Simulation summary

With LAK, we obtain for SeAs2O6F2 (P-3) (remark: doubtful: it includes the strain energy of another functional's geometry) a formation enthalpy of -1.22 eV/atom.